Calculated properties

Q: What does r²SCAN-L give for tetragonal Rh2Pt9Au (P4/mmm)?
A: The density of states N(E) averaged over approximately EF ± 0.4 eV is 1.518 states/eV per atom.

Q: What does DFT-HSE06 give for orthorhombic MgCN2 (010) (Pnma) (8.1 Å film)?
A: The electron affinity is 1.46 eV.

Q: What does HSE06+D3 give for triclinic GaS2 (P-1)?
A: The theoretical bandgap is 2.15 eV.

Q: What does r²SCAN+rVV10 give for ruthenium at the iron position (RuFe) in hexagonal CoFe (P-6m2) (1 in 18)?
A: The density of states N(E) averaged over approximately EF ± 0.4 eV is 0.986 states/eV per atom, the spin polarization P close to the Fermi level is -70.33 % and the maximum spin magnetic moment on a single atom is 2.817 μ_B.

Task: estimate the r²SCAN+D3(BJ)-ATM result for tetragonal Hf2CN (I41/amd).
Answer: formation energy from the elements -1.63 eV per atom

Q: What does DFT-r2SCAN give for C substituting for N (next to 6 Hf) in Hf3ZrN4 (P-6m2) (1 in 16)?
A: The cell parameter a is 3.153 Å, the lattice parameter c is 10.88 Å, the ⟨dNN⟩ (dopant site, 6-fold coordination) is 2.258 Å and the relative change in volume per atom is 0.514 %.

Task: estimate the DFT (LDA) result for lead at the aluminum position (PbAl) (site 1 of 3) in tetragonal Ag4Al3 (I4mm) (1 in 15).
Answer: density of states N(E) averaged over approximately EF ± 0.4 eV 0.333 states/eV per atom

Q: What does MACE-MPA-0 (machine-learned potential) give for Au4In5Sn3 (I-42m)?
A: The formation energy from the elements is -0.21 eV per atom.

Q: What does DFT-HSE06 give for orthorhombic Fe2Pd3Pt3 (Fmmm) (remark: not the ground state)?
A: The total magnetic moment per atom is 1.23 Bohr magnetons per atom.

Q: What does DFT-HSE06 give for tetragonal Ta3Au2 (001) (I4/mmm) (7.6 Å film)?
A: The density of states N(E) averaged over approximately EF ± 0.2 eV is 0.850 states/eV per atom.

Task: estimate the DFT-r2SCAN result for orthorhombic NbNiAs (001) (Pnma) (7.2 Å film).
Answer: vacuum work function 3.89 eV

Task: estimate the r²SCAN+rVV10 result for triclinic Sc4Hf3Zr3Co4 (P-1).
Answer: density of states N(E) averaged over approximately EF ± 0.4 eV 1.060 states/eV per atom

Q: What does r²SCAN+SOC give for a neutral rhodium antisite on the antimony site (RhSb) (4-fold site) in tetragonal Sr2Rh4GeSb3 (P-4m2) (30-atom cell)?
A: The density of states N(E) averaged over approximately EF ± 0.4 eV is 0.627 states/eV per atom.

Task: estimate the DFT-r2SCAN result for tetragonal HfGeTe (100) (P4/nmm) (9.6 Å film).
Answer: density of states N(E) averaged over approximately EF ± 0.2 eV 0.288 states/eV per atom

Task: estimate the r²SCAN+rVV10 result for a neutral indium monovacancy (VIn) (site 4 of 4) in monoclinic In4GaAl2N7 (Cm) (28-atom cell).
Answer: net magnetic moment of the simulation cell (spin only) 3 μ_B and maximum spin magnetic moment on a single atom 0.672 μ_B

Task: estimate the DFT-r2SCAN result for trigonal BaRhTeO6 (11-20) (P312) (5.2 Å film).
Answer: maximum spin magnetic moment on a single atom 0.429 μ_B

Task: estimate the LAK result for ruthenium at the magnesium position (RuMg) (site 1 of 2) in trigonal Mg2SiO4 (P-3m1) (1 in 8) (remark: doubtful: it includes the strain energy of another functional's geometry).
Answer: substitution energy E_sub 5.25 eV

Task: estimate the DFT-HSE06 result for orthorhombic W3Mo2Ni (110) (Amm2) (7.8 Å film) (remark: doubtful: it includes the strain energy of another functional's geometry).
Answer: γ_surf 3.33 J/m^2

Q: What does DFT-PBEsol give for silver at the nickel position (AgNi) (site 3 of 3) in orthorhombic Ca2IrNi4Sb3 (C222) (1 in 12)?
A: The substitution energy E_sub is 0.77 eV.

Task: estimate the r²SCAN+D3(BJ) result for nitrogen at the oxygen position (NO) in orthorhombic HHgOF (P212121) (1 in 8).
Answer: cell parameter a 4.975 Å, lattice parameter b 5.778 Å, lattice parameter c 6.922 Å, average nearest-neighbor distance at the doped site 1.040 Å and relative change in volume per atom -1.056 %

Q: What does SCAN+rVV10 give for Cu substituting for Zn in LiNbO3-type ZnTiO3 (R3c) (1 in 8) (remark: doubtful: it includes the strain energy of another functional's geometry)?
A: The substitution energy E_sub is 2.00 eV.

Task: estimate the LDA+U result for orthorhombic BaMnF4 (010) (Cmc21) (15.1 Å film) (remark: not the ground state; doubtful: it includes the strain energy of another functional's geometry).
Answer: γ_surf 0.50 J/m^2

Q: What does SevenNet-0 (machine-learned potential) give for trigonal ordered K2.5Na0.5P (P3m1) (remark: doubtful: the cell is unstable against strain in DFT)?
A: The VRH shear modulus G is 4.19 GPa, the E_VRH is 11.57 GPa, the isotropic Poisson ratio (VRH) is 0.380, the longitudinal sound speed in the polycrystalline material is 3.562 km s⁻¹, the S-wave velocity of the polycrystalline material is 1.568 km s⁻¹ and the Debye temperature from elastic constants is 162.4 K.

Task: estimate the DFT (LDA) result for rhombohedral Co5Cu2 (11-20) (R-3m) (3.7 Å film).
Answer: total magnetic moment per atom 1.25 Bohr magnetons per atom